Calculated properties

Compound & Symmetry & Case & experiment & Functional & Remark & Ionization energy [eV] \\
\hline
CaZrS3 & Pnma & (010) surface, 5.5 Å film & - & r2SCAN+D3(BJ) & - & 6.34 \\
HgZnSeTe & No. 156 & (112̄0) face, 4.3 Å film & - & r2SCAN+D4 & - & 5.80 \\
4H-silicon carbide & No. 186 & (101̄0) face, 8.0 Å film, hydrogen-capped & - & PBEsol & - & 5.01 \\
ordered Sb₂Se₁.₅Te₁.₅ & No. 12 & (010) face, 8.3 Å film & - & PBE & - & 4.76 \\
wurtzite cadmium telluride & No. 186 & (101̄0) face, 16.2 Å film & CdTe (F-43m): ionisation energy 5.8 eV & PBEsol & - & 5.37 \\
YInN₂ & No. 141 & (001) face, 11.6 Å film & - & HSE06 & doubtful: the step to a band edge, which was taken from another method's bands, may not hold here & 4.24 \\
BaTe (barium telluride) & - & (110) slab, about 10 Å thick & - & WC & - & 3.72 \\
InGa₂Te₃ & - & two-dimensional structure & - & PBE & - & 5.30 \\